crystal; space group; theory; net spin moment [μ_B/atom]
technetium silicide (TcSi2); I4/mmm, no. 139; DFT (PBE); 0.00